Computed values

Task: estimate the DFT (r2SCAN) result for AlSbO4 [I41md].
Answer: share of the positive part of the expansion at 300 K that modes with a negative Grüneisen parameter cancel, by r2SCAN 1 % and mean linear thermal expansion at 300 K in the full quasi-harmonic approximation by r2SCAN 4.7 10⁻⁶/K

Task: estimate the DFT (r2SCAN) result for post-perovskite CaPtO$_3$.
Answer: share of the positive part of the expansion at 300 K that modes with a negative Grüneisen parameter cancel, by r2SCAN 0.00 % and mean linear thermal expansion at 300 K in the full quasi-harmonic approximation by r2SCAN 7.6 10⁻⁶/K

Task: estimate the r2SCAN+rVV10 result for LiBiSe$_2$ [P$\bar{3}$m1, no. 164].
Answer: share of the positive part of the expansion at 300 K that modes with a negative Grüneisen parameter cancel, by r2SCAN 0.00 % and product of Young's modulus and the square of r2SCAN's mean linear expansion at 300 K with dispersion forces 49.9 J/(m³ K²)

Q: What does DFT (r2SCAN) give for Zn$_2$Sn$_3$O$_8$ [C2/m, no. 12]?
A: The share of the positive part of the expansion at 300 K that modes with a negative Grüneisen parameter cancel, by r2SCAN is 7 % and the mean linear thermal expansion at 300 K in the full quasi-harmonic approximation by r2SCAN is 5.6 10⁻⁶/K.